At the WC level, cubic ReO₃ ((110) in-plane biaxial strain of +0.5%) shows a mean Fermi velocity ⟨vF⟩ of 8.705 10⁵ m/s, an E_strained − E_unstrained of 0.951 meV/atom and an average in-plane stress (σxx + σyy)/2 (tensile > 0) of 2.262 GPa.
At the WC level, HfN (space group P6₃/mmc) (initial structure: P63/mmc) (remark: doubtful) shows a mean Fermi velocity ⟨vF⟩ of 5.074 10⁵ m/s.
According to r²SCAN, Ag₃Sb (space group Pmm2) ((100) in-plane biaxial strain of -2%) (remark: doubtful) has a mean Fermi velocity ⟨vF⟩ of 9.549 10⁵ m/s and an E_strained − E_unstrained of 3.472 meV/atom.
At the PBE+D3(BJ) level, 4H hexagonal Ag (+4.5% shear, axes [0001] and [112̄0]) shows a mean Fermi velocity ⟨vF⟩ of 13.14 10⁵ m/s.
At the LDA level, L12 AgPt₃ (space group Pm3̄m) ((110) in-plane biaxial strain of +1.5%) (remark: doubtful) shows a mean Fermi velocity ⟨vF⟩ of 4.045 10⁵ m/s.
According to PBE, MgGePBi (space group R3m) (uniaxially strained by +1.6% along [11̄00]) has a mean Fermi velocity ⟨vF⟩ of 7.355 10⁵ m/s and an E_strained − E_unstrained of 1.359 meV/atom.
According to PW91, AlTl₃ (space group P6̄m2) (pressure: 0.5 GPa) has a mean Fermi velocity ⟨vF⟩ of 8.684 10⁵ m/s.
At the PBEsol level, Mn2STe (space group R-3m) (+1.2% uniaxial strain along [0001]) shows a mean Fermi velocity ⟨vF⟩ of 2.132 10⁵ m/s, a maximum spin magnetic moment on a single atom of 3.713 Bohr magnetons, an E_strained − E_unstrained of 0.490 meV/atom and a uniaxial stress (+ tensile, − compressive) of 0.747 GPa.